Calculated properties

Ca2Ni3CuSnSi (space group P3m1, #156) by HSE => calculated band gap 0.00 eV
Cs2PdNiH6 (space group P-3m1, #164) by MACE-MPA-0 (machine-learned potential) => formation energy per atom -0.26 eV/atom
Cs4Li3AgTi2Te8 (space group C2, #5), ε_biax = -2% in the (001) plane by GGA-PBEsol => orientationally averaged effective hole mass (harmonic average) 0.750 m₀, E_strain 2.708 meV/atom, mean in-plane stress (negative in compression) -0.602 GPa
Ca3Hf2S7 (space group I4/mmm, #139), lattice parameters set to Ca3Hf2Se7 values by r²SCAN => ⟨dNN⟩ 2.674 Å, ⟨d⟩ from the S site to its 2 NNs 2.607 Å
Zr2Co3NiSi4 (space group P-4m2, #115) by LDA => DOS within ~0.2 eV of EF 0.702 states/eV per atom, G_Hill 111.6 GPa, Young's modulus E in the Hill approximation 283.7 GPa, C11 327.4 GPa, C12 129.2 GPa, C13 150.4 GPa
AgTlO2 (space group R-3m) by GGA-PBEsol => incompressibility 102 GPa
CuSiO3 (space group Pmma, #51), ε_biax = -1.6% in the (001) plane by LDA (remark: not the ground state) => largest single-site spin moment (m_max) 0.636 μB
Rb2TlAs (space group Amm2) by rSCAN (remark: doubtful: it includes the strain energy of another functional's geometry) => formation energy per atom -0.38 eV/atom
scheelite HfGeO4, [110]–[001] shear strain: +4.5% by GGA-PBEsol => calculated band gap 4.05 eV
ordered Hf0.5Ti0.5Cr2 (space group Pmma, #51) by GGA-PBEsol => mean atomic volume 13.7 Å³/atom
NbPd2Al (space group P4/mmm, #123) by HSE12s => DOS within ~0.2 eV of EF 0.450 states/eV per atom, Fermi velocity averaged over the Fermi surface 7.022 10⁵ m/s
Ba2Ni2Pd2Sb3 (space group I-4m2, #119) by GGA-PBEsol => softest optical mode frequency at q = 0 (negative if unstable) 50.27 cm^-1